Calculations on ordered SrSe0.8Te0.2 [I4/m, No. 87] with PET-MAD-S 1.6 (machine-learned potential) yield an isotropic shear modulus μ (Hill approximation) of 27.51 GPa, an isotropic Young's modulus in the Voigt–Reuss–Hill (VRH) scheme of 67.78 GPa, a second-order elastic constant C11 of 89.76 GPa, a second-order elastic constant C12 of 22.55 GPa, a second-order elastic constant C13 of 14.75 GPa and a second-order elastic constant C33 of 96.05 GPa.

Calculations on AsP5 [Cm, No. 8] with PET-MAD-S 1.6+D3(BJ) (machine-learned potential) yield an isotropic shear modulus μ (Hill approximation) of 19.39 GPa, an isotropic Young's modulus in the Voigt–Reuss–Hill (VRH) scheme of 45.95 GPa and a Poisson's ratio (Voigt–Reuss–Hill average) of 0.185.